First-principles data

Task: estimate the r2SCAN+rVV10 result for O₃ adsorbed on the bare (110) facet of Cu (coverage 0.93 per nm², reacted: split into 3 × O (on Cu), 2 O-O bonds opened) (remark: this method missed its lab check; other products may be lower).
Answer: reactive adsorption energy from the gas (negative if exothermic) -7.77 eV

Task: estimate the RPBE-D3//r2SCAN+rVV10 result for F2 adsorbed on hydroxylated monoclinic HfO2(001), with 7.6 bridging OH per nm² (coverage 0.95 per nm², reacted: split into 2 × F (on Hf), 1 F-F bond opened) (remark: not checked against measurements; other products may be lower).
Answer: reactive adsorption energy from the gas (negative if exothermic) -3.34 eV

Task: estimate the rev-vdW-DF2//r2SCAN+rVV10 result for Ga(CH3)3* on clean GaP(110) (coverage 0.80 per nm², reacted: split into GaC2H6 (on P) and CH3 (on Ga), 1 Ga-C bond opened) (remark: the same calculation in r2SCAN+rVV10 missed its lab check; other products may be lower).
Answer: reactive adsorption energy from the gas (negative if exothermic) -1.37 eV

Q: What does HSE06-D3//r2SCAN+rVV10 give for Si₂Cl₆ adsorbed on the clean In₀.₅Ga₀.₅As(110) surface (coverage 0.69 per nm², reacted: split into Si2Cl5 (on As) and Cl (on Ga), 1 Si-Cl bond opened) (remark: the same calculation in r2SCAN+rVV10 missed its lab check; the alloy is an ordered stand-in; other products may be lower)?
A: The reactive adsorption energy from the gas (negative if exothermic) is -1.88 eV.

Q: What does ωB97M-V//r2SCAN+rVV10 give for AlN(101̄0) with one NH₂ on each top Al and one H on each top N, with adsorbed CF₂ (coverage 1.08 per nm², reacted: CHF2 (with H from the surface, on N)) (remark: not checked against measurements; other products may be lower)?
A: The reactive adsorption energy from the gas (negative if exothermic) is -2.88 eV.

Q: What does RPBE-D3//r2SCAN+rVV10 give for CF₂ on the hydroxylated (001) facet of monoclinic-phase ZrO₂ bearing 7.5 bridging OH nm⁻² (coverage 0.93 per nm², reacted: split into CF (on O and Zr) and F (on Zr), 1 C-F bond opened) (remark: not checked against measurements; other products may be lower)?
A: The reactive adsorption energy from the gas (negative if exothermic) is -2.28 eV.

Q: What does r2SCAN+rVV10 give for TiCp(NMe2)3 adsorbed on bare C54-TiSi2(001) (coverage 0.64 per nm², reacted: split into TiC6H18N3 (on Si and Ti) and C5H5 (on Ti), 5 Ti-C bonds opened and 1 Ti-H bond formed) (remark: not checked against measurements; the thin slab distorts; the surface is metastable, as it has a lower form; other products may be lower)?
A: The reactive adsorption energy from the gas (negative if exothermic) is -2.53 eV.

Q: What does r2SCAN+rVV10 give for NH₂ on (2×2)-reconstructed InP(100) with one H per surface P dimer (coverage 0.72 per nm², reacted: NH3 (with H from the surface, unbound)) (remark: not checked against measurements; other products may be lower)?
A: The reactive adsorption energy from the gas (negative if exothermic) is -2.03 eV.

Q: What does RPBE-D3//r2SCAN+rVV10 give for HBr adsorbed on bare InAs(110) (coverage 0.64 per nm², reacted: split into Br (on In) and H (on As), 1 Br-H bond opened) (remark: the same calculation in r2SCAN+rVV10 missed its lab check; other products may be lower)?
A: The reactive adsorption energy from the gas (negative if exothermic) is -1.10 eV.

Q: What does rev-vdW-DF2 give for Cl₂ adsorbed on the bare (111) facet of Ni (coverage 1.20 per nm², reacted: split into 2 × Cl (on Ni), 1 Cl-Cl bond opened) (remark: the same calculation in r2SCAN+rVV10 missed its lab check)?
A: The reactive adsorption energy from the gas (negative if exothermic) is -4.42 eV.

Task: estimate the rev-vdW-DF2 result for tin(IV) dimethylamide adsorbed on the bare (111) surface of Al (coverage 0.91 per nm², reacted: split into SnC6H18N3 (on Al) and C2H6N (on Al), 1 Sn-N bond opened) (remark: the same calculation in r2SCAN+rVV10 missed its lab check; other products may be lower).
Answer: reactive adsorption energy from the gas (negative if exothermic) -3.64 eV

Q: What does rev-vdW-DF2 give for atomic N adsorbed on Pt(111), with a quarter layer of O in fcc hollows (2×2) (coverage 0.94 per nm², reacted: NO (with O from the surface, on Pt)) (remark: not checked against measurements; other products may be lower)?
A: The reactive adsorption energy from the gas (negative if exothermic) is -4.97 eV.

Q: What does r2SCAN+rVV10 give for OH/α-cristobalite SiO₂(101) with 4.9 NH₂ nm⁻² (coverage 0.61 per nm², reacted: its O on 1 Si, H2N came loose from the slab, and in the surface 1 Si-N bond opened) (remark: not checked against measurements; the surface is metastable, as it has a lower form; other products may be lower)?
A: The reactive adsorption energy from the gas (negative if exothermic) is -1.33 eV.

Q: What does rev-vdW-DF2 give for O3 adsorbed on bare Ru(10-10) (coverage 1.09 per nm², reacted: split into 3 × O (on Ru), 2 O-O bonds opened) (remark: the same calculation in r2SCAN+rVV10 missed its lab check; other products may be lower)?
A: The reactive adsorption energy from the gas (negative if exothermic) is -9.93 eV.

Task: estimate the r2SCAN+rVV10 result for adsorbed B₂H₆ on a bare β-Si₃N₄ (0001) surface (coverage 0.67 per nm², reacted: split into B2H5 (on N and Si) and H (on Si), 2 B-H bonds opened) (remark: not checked against measurements; the surface is metastable, as it has a lower form; other products may be lower).
Answer: reactive adsorption energy from the gas (negative if exothermic) -4.10 eV